lead (space group Fm-3m), decohesion between adjacent (110) planes, fracture between adjacent planes of atoms initially 1.77 Å apart | DFT-r2SCAN | rigid-body separation energy E_sep at a crack opening of 1.4 Å: 0.483 J/m^2 | rigid-body separation energy E_sep at a crack opening of 1.9 Å: 0.632 J/m^2 | rigid-body separation energy E_sep at a crack opening of 2.6 Å: 0.764 J/m^2 | rigid-body separation energy E_sep at a crack opening of 3.6 Å: 0.848 J/m^2 | unrelaxed W_sep at large separation: 0.883 J/m^2
Ag3Sn (space group Pmmn), decohesion between adjacent (001) planes, D0a structure, b shortest and a longest axis, split between atomic layers 1.75 Å apart, each fracture surface with an outer layer of Ag and Sn | DFT-r2SCAN | rigid-body separation energy E_sep at a crack opening of 0.15 Å: 0.037 J/m^2 | rigid-body separation energy E_sep at a crack opening of 0.3 Å: 0.130 J/m^2 | rigid-body separation energy E_sep at a crack opening of 0.45 Å: 0.251 J/m^2 | rigid-body separation energy E_sep at a crack opening of 0.6 Å: 0.382 J/m^2 | rigid-body separation energy E_sep at a crack opening of 0.8 Å: 0.557 J/m^2 | rigid-body separation energy E_sep at a crack opening of 1.05 Å: 0.756 J/m^2
aluminum nitride (space group P6_3mc), decohesion between adjacent (0001) planes, w-structure, fracture between planes separated by 1.90 Å, exposing Al on one side and N on the opposite side | DFT-r2SCAN | rigid-body separation energy E_sep at a crack opening of 0.15 Å: 0.251 J/m^2 | rigid-body separation energy E_sep at a crack opening of 0.3 Å: 0.819 J/m^2 | rigid-body separation energy E_sep at a crack opening of 0.45 Å: 1.533 J/m^2 | rigid-body separation energy E_sep at a crack opening of 0.6 Å: 2.296 J/m^2 | rigid-body separation energy E_sep at a crack opening of 0.8 Å: 3.304 J/m^2 | rigid-body separation energy E_sep at a crack opening of 1.05 Å: 4.468 J/m^2
nickel disilicide (space group Fm-3m), decohesion between adjacent (100) planes, fluorite, interlayer spacing at the cut 1.35 Å, complementary Si and Ni terminations | DFT-r2SCAN | rigid-body separation energy E_sep at a crack opening of 0.15 Å: 0.114 J/m^2 | rigid-body separation energy E_sep at a crack opening of 0.3 Å: 0.392 J/m^2 | rigid-body separation energy E_sep at a crack opening of 0.45 Å: 0.757 J/m^2 | rigid-body separation energy E_sep at a crack opening of 0.53 Å: 0.969 J/m^2 | rigid-body separation energy E_sep at a crack opening of 0.6 Å: 1.155 J/m^2 | rigid-body separation energy E_sep at a crack opening of 0.8 Å: 1.644 J/m^2
rhodium metal (space group Fm-3m), cleavage along a (111) plane doped with Sb at Rh sites, Sb areal density 4.0 nm⁻², i.e. 1 per 4 in-plane primitive cells, uncharged cell, interlayer spacing 2.19 Å at the cut | DFT-r2SCAN | unrelaxed W_sep at large separation: 3.701 J/m^2
gallium nitride (space group P6_3mc), cleavage along a (10-10) plane doped with P at N sites, wurtzite-type, 1 P per 4 planar primitive cells (1.51 at./nm²), electrically neutral cell, fracture through the 1.84 Å gap between atomic planes, Ga and N in the outermost layer of each face | DFT-r2SCAN | rigid-body separation energy E_sep at a crack opening of 0.25 Å: 0.474 J/m^2 | rigid-body separation energy E_sep at a crack opening of 0.45 Å: 1.152 J/m^2 | rigid-body separation energy E_sep at a crack opening of 0.65 Å: 1.850 J/m^2 | rigid-body separation energy E_sep at a crack opening of 0.9 Å: 2.609 J/m^2 | rigid-body separation energy E_sep at a crack opening of 1.4 Å: 3.601 J/m^2 | rigid-body separation energy E_sep at a crack opening of 2.2 Å: 4.221 J/m^2
aluminum antimonide (space group F-43m), decohesion between adjacent (110) planes, both surfaces Al–Sb terminated, initial interplanar distance 2.18 Å at the cleavage plane | DFT-r2SCAN | rigid-body separation energy E_sep at a crack opening of 0.15 Å: 0.048 J/m^2 | rigid-body separation energy E_sep at a crack opening of 0.3 Å: 0.167 J/m^2 | rigid-body separation energy E_sep at a crack opening of 0.45 Å: 0.330 J/m^2 | rigid-body separation energy E_sep at a crack opening of 0.6 Å: 0.517 J/m^2 | rigid-body separation energy E_sep at a crack opening of 0.7 Å: 0.646 J/m^2 | rigid-body separation energy E_sep at a crack opening of 0.8 Å: 0.776 J/m^2
ruthenium (space group P6_3/mmc), cleavage along a (0001) plane doped with Ir at Ru sites, Ir areal density 3.95 nm⁻², i.e. 1 per 4 in-plane primitive cells, uncharged cell, interlayer spacing 2.13 Å at the cut | DFT-r2SCAN | rigid-body separation energy E_sep at a crack opening of 0.25 Å: 0.475 J/m^2 | rigid-body separation energy E_sep at a crack opening of 0.45 Å: 1.206 J/m^2 | rigid-body separation energy E_sep at a crack opening of 0.51 Å: 1.439 J/m^2 | rigid-body separation energy E_sep at a crack opening of 0.65 Å: 1.979 J/m^2 | rigid-body separation energy E_sep at a crack opening of 0.9 Å: 2.878 J/m^2 | rigid-body separation energy E_sep at a crack opening of 1.4 Å: 4.238 J/m^2
MoC (space group P-6m2), cleavage on the (0001) plane, WC-type structure, cut between atomic planes 1.41 Å apart, with Mo outermost on one side and C on the other | DFT-r2SCAN | rigid-body separation energy E_sep at a crack opening of 1.05 Å: 7.372 J/m^2 | rigid-body separation energy E_sep at a crack opening of 1.4 Å: 9.198 J/m^2 | rigid-body separation energy E_sep at a crack opening of 1.9 Å: 10.566 J/m^2 | rigid-body separation energy E_sep at a crack opening of 2.6 Å: 11.280 J/m^2 | rigid-body separation energy E_sep at a crack opening of 3.6 Å: 11.542 J/m^2 | unrelaxed W_sep at large separation: 11.637 J/m^2
NiGa (space group Pm-3m), decohesion between adjacent (111) planes, fracture surfaces ending in Ga and Ni layers respectively, originally 0.83 Å apart | DFT-r2SCAN | rigid-body separation energy E_sep at a crack opening of 1.05 Å: 1.840 J/m^2 | rigid-body separation energy E_sep at a crack opening of 1.4 Å: 2.402 J/m^2 | rigid-body separation energy E_sep at a crack opening of 1.9 Å: 2.960 J/m^2 | rigid-body separation energy E_sep at a crack opening of 2.6 Å: 3.357 J/m^2 | rigid-body separation energy E_sep at a crack opening of 3.6 Å: 3.578 J/m^2 | unrelaxed W_sep at large separation: 3.667 J/m^2
molybdenum disilicide (space group I4/mmm), cleavage along a (001) plane doped with Ge at Si sites, C11b structure, Ge sheet of 2.44 nm⁻² or 1 per 4 primitive surface cells, uncharged cell, fracture plane between atomic layers spaced 1.33 Å, Si outermost on each face | DFT-r2SCAN | rigid-body separation energy E_sep at a crack opening of 0.25 Å: 0.378 J/m^2 | rigid-body separation energy E_sep at a crack opening of 0.45 Å: 0.978 J/m^2 | rigid-body separation energy E_sep at a crack opening of 0.58 Å: 1.410 J/m^2 | rigid-body separation energy E_sep at a crack opening of 0.65 Å: 1.644 J/m^2 | rigid-body separation energy E_sep at a crack opening of 0.9 Å: 2.443 J/m^2 | rigid-body separation energy E_sep at a crack opening of 1.4 Å: 3.641 J/m^2
iridium (space group Fm-3m), decohesion at a (100) layer of interstitial hydrogen atoms, H coverage of the plane 27.08 atoms nm⁻² or 2 per primitive 1×1 cell, no net cell charge, cleavage through a 1.92 Å interlayer gap | DFT-r2SCAN (remark: the guests by themselves already part the crystal) | rigid-body separation energy E_sep at a crack opening of 0.25 Å: 0.004 J/m^2 | rigid-body separation energy E_sep at a crack opening of 0.45 Å: 0.019 J/m^2 | rigid-body separation energy E_sep at a crack opening of 0.56 Å: 0.027 J/m^2 | rigid-body separation energy E_sep at a crack opening of 0.65 Å: 0.035 J/m^2 | rigid-body separation energy E_sep at a crack opening of 0.9 Å: 0.053 J/m^2 | rigid-body separation energy E_sep at a crack opening of 1.4 Å: 0.080 J/m^2
TiB2 (space group P6/mmm), cleavage on the (0001) plane, AlB2-type structure, cut between atomic planes 1.61 Å apart, with Ti outermost on one side and B on the other | DFT-r2SCAN (remark: r2SCAN probably overstates the clean faces' magnetism) | rigid-body separation energy E_sep at a crack opening of 1.05 Å: 4.553 J/m^2 | rigid-body separation energy E_sep at a crack opening of 1.4 Å: 6.043 J/m^2 | rigid-body separation energy E_sep at a crack opening of 1.9 Å: 7.460 J/m^2 | rigid-body separation energy E_sep at a crack opening of 2.6 Å: 8.207 J/m^2 | rigid-body separation energy E_sep at a crack opening of 3.6 Å: 8.524 J/m^2 | unrelaxed W_sep at large separation: 8.747 J/m^2
iron palladium (space group P4/mmm), decohesion between adjacent (001) planes, Strukturbericht L1_0, initial layer spacing d = 1.86 Å across the cut, half-crystals ending in Fe and Pd respectively | DFT-PBEsol | rigid-body separation energy E_sep at a crack opening of 1.4 Å: 3.330 J/m^2 | rigid-body separation energy E_sep at a crack opening of 1.9 Å: 4.004 J/m^2 | rigid-body separation energy E_sep at a crack opening of 2.6 Å: 4.451 J/m^2 | rigid-body separation energy E_sep at a crack opening of 3.6 Å: 4.629 J/m^2 | unrelaxed W_sep at large separation: 4.669 J/m^2